Computed values

According to LDA, AlPd3 in R-3m has a density of states within about 0.4 eV of the Fermi level of 0.750 states/eV per atom.
At the MS1 level, ZrTiSi in P4/nmm shows a density of states within about 0.4 eV of the Fermi level of 0.788 states/eV per atom.
At the r²SCAN level, Be in P63/mmc shows a density of states within about 0.4 eV of the Fermi level of 0.060 states/eV per atom.
According to MS2, hexagonal TiB2 has a density of states within about 0.4 eV of the Fermi level of 0.142 states/eV per atom.
At the r2SCAN+D3(BJ)-ATM level, ZrAlB4 in Pmmm ((1,1) superlattice) shows a density of states within about 0.4 eV of the Fermi level of 0.147 states/eV per atom, a Drude plasma energy (mean over directions) of 5.490 eV and a resistivity times mean free path, ρλ (mean over directions) of 14.77 10⁻¹⁶ Ω m².
At the r²SCAN level, InAl5P4Sb2 in P3m1 shows a density of states within about 0.4 eV of the Fermi level of 0.077 states/eV per atom.
At the LDA level, Sr3AlO in Pm-3m shows a density of states within about 0.4 eV of the Fermi level of 0.713 states/eV per atom.
At the PBEsol level, FrLiCuPo2 in I-4m2 shows a density of states within about 0.4 eV of the Fermi level of 0.465 states/eV per atom and a highest zone-centre vibration of the computed cell of 356.8 cm⁻¹.
According to WC, ZrTiTa4Mo6 in C2/m has a density of states within about 0.4 eV of the Fermi level of 1.034 states/eV per atom.
At the HSE06 level, PbGe5 in P63mc shows a density of states within about 0.4 eV of the Fermi level of 0.115 states/eV per atom.
According to rVV10, NbSO in Pm has a density of states within about 0.4 eV of the Fermi level of 0.482 states/eV per atom and a highest zone-centre vibration of the computed cell of 535.1 cm⁻¹.
At the r2SCAN+SOC level, V3Cu2 in I4/mmm shows a density of states within about 0.4 eV of the Fermi level of 0.722 states/eV per atom.